DFT results

Q: What does PBEsol give for the (100) surface of LaNiCuSi2 (space group I-4m2) (4.1 Å film)?
A: The theoretical band gap is 0.00 eV.

Q: What does HSE06 give for the (110) surface of V3Cr5 (space group P4/mmm) (10.1 Å film)?
A: The theoretical band gap is 0.00 eV.